DFT results

When Sn₂In₃IrLa₃ [P-62m] is calculated with r2SCAN (remark: metallic, and in good metals electrons carry most of the heat), the bulk over shear modulus is 1.59, the longitudinal sound speed is 3.95 km/s, the transverse sound speed is 2.31 km/s, the mean sound speed is 2.56 km/s, the Debye temperature is 255 K and the minimum lattice thermal conductivity is 0.53 W/(m K).
When Ga₄Au₃ScLa₂ [P-4m2] is calculated with r2SCAN (remark: metallic, and in good metals electrons carry most of the heat), the bulk over shear modulus is 2.61, the longitudinal sound speed is 3.88 km/s, the transverse sound speed is 1.95 km/s, the mean sound speed is 2.19 km/s, the Debye temperature is 235 K and the minimum lattice thermal conductivity is 0.56 W/(m K).
We ran r2SCAN on Pt₃Sc₂Ge₂ [Pbam] (remark: metallic, and in good metals electrons carry most of the heat) and found that its bulk over shear modulus is 2.05, its longitudinal sound speed is 4.85 km/s, its transverse sound speed is 2.63 km/s, its mean sound speed is 2.94 km/s, its Debye temperature is 342 K and its minimum lattice thermal conductivity is 0.86 W/(m K).
We ran r2SCAN on Pt₅Mg₄Y [P4/mmm] (remark: metallic, and in good metals electrons carry most of the heat) and found that its bulk over shear modulus is 4.53, its longitudinal sound speed is 3.78 km/s, its transverse sound speed is 1.56 km/s, its mean sound speed is 1.77 km/s, its Debye temperature is 206 K and its minimum lattice thermal conductivity is 0.59 W/(m K).
We ran r2SCAN on CrTiVS4 [Cm] and found that its bulk over shear modulus is 1.37, its longitudinal sound speed is 6.26 km/s, its transverse sound speed is 3.81 km/s, its mean sound speed is 4.21 km/s, its Debye temperature is 486 K and its minimum lattice thermal conductivity is 1.2 W/(m K).
We ran r2SCAN on BaTe₃O₇ [P2₁/c] and found that its bulk over shear modulus is 1.91, its longitudinal sound speed is 3.34 km/s, its transverse sound speed is 1.86 km/s, its mean sound speed is 2.07 km/s, its Debye temperature is 241 K and its minimum lattice thermal conductivity is 0.60 W/(m K).
When Ru₂SrO₆ [P-31m] is calculated with r2SCAN, the bulk over shear modulus is 2.42, the longitudinal sound speed is 5.59 km/s, the transverse sound speed is 2.88 km/s, the mean sound speed is 3.23 km/s, the Debye temperature is 401 K and the minimum lattice thermal conductivity is 1.1 W/(m K).
We ran r2SCAN+rVV10 on MnBiBa₂S₅ [Cmc2₁] and found that its bulk over shear modulus is 2.17, its longitudinal sound speed is 3.86 km/s, its transverse sound speed is 2.07 km/s, its mean sound speed is 2.31 km/s, its Debye temperature is 231 K and its minimum lattice thermal conductivity is 0.50 W/(m K).
We ran r2SCAN on RuFe₈Mo₃ [P3m1] (remark: metallic, and in good metals electrons carry most of the heat) and found that its bulk over shear modulus is 2.12, its longitudinal sound speed is 5.86 km/s, its transverse sound speed is 3.15 km/s, its mean sound speed is 3.52 km/s, its Debye temperature is 447 K and its minimum lattice thermal conductivity is 1.2 W/(m K).
We ran r2SCAN on Al₅Cu₅La₂ [Pmmm] (remark: metallic, and in good metals electrons carry most of the heat) and found that its bulk over shear modulus is 1.65, its longitudinal sound speed is 5.57 km/s, its transverse sound speed is 3.23 km/s, its mean sound speed is 3.58 km/s, its Debye temperature is 413 K and its minimum lattice thermal conductivity is 1.0 W/(m K).
When Mg₄Y₃Ca [P4/mmm] is calculated with r2SCAN (remark: metallic, and in good metals electrons carry most of the heat), the bulk over shear modulus is 1.53, the longitudinal sound speed is 5.02 km/s, the transverse sound speed is 2.97 km/s, the mean sound speed is 3.29 km/s, the Debye temperature is 320 K and the minimum lattice thermal conductivity is 0.65 W/(m K).
When RuCoBaO₆ [P312] is calculated with r2SCAN+U, the bulk over shear modulus is 2.53, the longitudinal sound speed is 5.44 km/s, the transverse sound speed is 2.76 km/s, the mean sound speed is 3.10 km/s, the Debye temperature is 384 K and the minimum lattice thermal conductivity is 1.1 W/(m K).
When InPt₉Mg₂ [P4/mmm] is calculated with r2SCAN (remark: metallic, and in good metals electrons carry most of the heat), the bulk over shear modulus is 2.65, the longitudinal sound speed is 4.30 km/s, the transverse sound speed is 2.15 km/s, the mean sound speed is 2.42 km/s, the Debye temperature is 289 K and the minimum lattice thermal conductivity is 0.77 W/(m K).
We ran r2SCAN+rVV10 on PN₄H₈I [P4/nbm] and found that its bulk over shear modulus is 2.64, its longitudinal sound speed is 3.01 km/s, its transverse sound speed is 1.51 km/s, its mean sound speed is 1.69 km/s, its Debye temperature is 220 K and its minimum lattice thermal conductivity is 0.64 W/(m K).
When PdRb₂C₂ [P-3m1] is calculated with r2SCAN, the bulk over shear modulus is 2.42, the longitudinal sound speed is 3.76 km/s, the transverse sound speed is 1.94 km/s, the mean sound speed is 2.17 km/s, the Debye temperature is 217 K and the minimum lattice thermal conductivity is 0.48 W/(m K).
When Sn5Se6 [C2/m] is calculated with r2SCAN+rVV10, the bulk over shear modulus is 2.09, the longitudinal sound speed is 3.53 km/s, the transverse sound speed is 1.91 km/s, the mean sound speed is 2.13 km/s, the Debye temperature is 211 K and the minimum lattice thermal conductivity is 0.45 W/(m K).